When VWC in Pmn2₁ (+1.6% uniaxial deformation along [100]) is calculated with MACE-MPA-0 (machine-learned potential), the energy relative to the unstrained cell is 3.013 meV/atom and the uniaxial stress, positive in tension is 5.234 GPa.
When PtPdNi2Ge4 in Pm (+1.5% biaxial strain in the (001) plane) is calculated with BLYP, the density of states within about 0.2 eV of the Fermi level is 0.296 states/eV per atom.
We ran revTPSS on NbWO5 in Pmc21 (remark: doubtful: it includes the strain energy of another functional's geometry) and found that its formation energy is -2.01 eV per atom.
When cobalt(II,III) sulfide in Fd3̄m (-0.75% uniaxial deformation along [001]) is calculated with GGA-PBEsol, the density is 5.305 g/cm³, the mean distance to the nearest neighbour is 2.127 Å, the shortest distance from Co to its first shell of neighbours is 2.089 Å, the longest distance from Co to its first shell of neighbours is 2.225 Å and the mean transverse strain is 0.255 %. As measured, unstrained Co3S4 (linneite, cubic, Fd-3m) has a density of 4.86 g/cm³.
We ran LDA (VWN) on NiSi in Pmmn (-2.25% uniaxial strain along [100]) and found that its computed band gap is 0.00 eV. In the lab, unstrained NiSi (Pnma) shows a band gap of 0 eV (metallic, no gap).
We ran r²SCAN on Ga₂AlSb₃ in P3m1 and found that its electron effective mass is 0.05 electron masses.
We ran r²SCAN on CsCl-type CoFe and found that its magnetic moment is 2.40 μB per atom. As measured, it has a saturation moment per atom of 2.35 μB (CuZn type, 0 K, ordered state).
When MoSeTe in P6̄m2 is calculated with LDA+SOC, the computed band gap is 0.55 eV.
We ran GGA-PBE on NiTi₂S₂Se₂ in Cm (remark: doubtful: it includes the strain energy of another functional's geometry) and found that its formation energy is -1.03 eV per atom.
We ran r²SCAN on ordered ScIn₀.₅Ga₀.₅Se₃ in R3 (+1% isotropic strain within the (0001) plane) and found that its lattice constant a is 6.836 Å, its lattice constant c is 18.12 Å, its density is 5.083 g/cm³, its mean distance to the nearest neighbour is 2.628 Å, its shortest distance from In to its first shell of neighbours is 2.677 Å and its longest distance from In to its first shell of neighbours is 2.930 Å.
We ran revPBE+D3(BJ) on Al₃PAs₂ in P3m1 (remark: without LO-TO splitting) and found that its highest zone-center phonon is 451 cm⁻¹.
We ran PBE+D3(BJ) on MoVS₄ in P3̄m1 (-1% uniaxial deformation along [11̄00]) and found that its volume is 16.7 Å³ per atom.
When MnI2 in P-3m1 (at 2 GPa) is calculated with rev-vdW-DF2 (remark: not the ground state), the magnetic moment is 1.67 μB per atom.
When cubic Laves phase LuCo₂ is calculated with CHGNet 0.3.0 (machine-learned potential) (remark: without LO-TO splitting), the highest zone-center phonon is 127 cm⁻¹.
When HfTaTi₂O₈ in Cmmm is calculated with TPSS, the largest spin moment on one atom is 0.416 μB.
We ran MS2 on YInN2 in P4/mmm (at 3 GPa) and found that its volume is 13.5 Å³ per atom.
When ordered Ga₀.₂₅Al₀.₇₅N in P3m1 (+3% biaxial (0001) strain at constant perpendicular cell length) is calculated with GGA-PBEsol, the static dielectric constant is 9.9.
When SrTi₃O₆ in R32 is calculated with TPSS, the density of states within about 0.2 eV of the Fermi level is 0.452 states/eV per atom, the spin polarisation near the Fermi level is 94.35 % and the largest spin moment on one atom is 1.063 μB.
When tetragonal strontium zirconium oxide in I4/mcm (-0.8% uniaxial deformation along [001]) is calculated with GGA-PBE, the lattice constant a is 5.828 Å, the lattice constant c is 8.336 Å, the density is 5.321 g/cm³, the mean distance to the nearest neighbour is 2.204 Å, the shortest distance from Sr to its first shell of neighbours is 2.626 Å and the longest distance from Sr to its first shell of neighbours is 2.914 Å. In the lab, unstrained SrZrO3 (tetragonal perovskite, I4/mcm) shows a density of 5.3 g/cm³ (1173 K, theoretical density). In the lab, unstrained SrZrO3 (tetragonal, I4/mcm) shows a = 5.85, c = 8.295 Å (high-temperature form, above 900 C).
When Th₅Sb₃ in P6₃/mcm (pressure: 8 GPa) is calculated with r2SCAN+D3(BJ)-ATM, the volume is 28.0 Å³ per atom.
We ran GGA-PBEsol on europium monosulfide in Fm3̄m and found that its lattice constant a is 5.713 Å, its density is 6.554 g/cm³ and its mean distance to the nearest neighbour is 2.857 Å. Experimentally, it has a = 5.97 Å (NaCl type, 298 K) and a density of 5.7 g/cm³ (cubic).
We ran SevenNet-0 (machine-learned potential) on ordered Mg₀.₅Cd₀.₅Al₂O₄ in F4̄3m (remark: without LO-TO splitting) and found that its highest zone-center phonon is 816 cm⁻¹.
When Mg2SbI in R3m is calculated with PBE+D3(BJ), the density is 3.533 g/cm³, the mean distance to the nearest neighbour is 2.763 Å, the lattice constant a is 4.708 Å, the lattice constant c is 21.84 Å and the mean distance from the Sb site to its 4 nearest neighbours is 2.707 Å.
When Mn₂Co₄GeSb in R3̄m (-2% isotropic strain within the (0001) plane) is calculated with GGA-PBEsol, the computed band gap is 0.00 eV.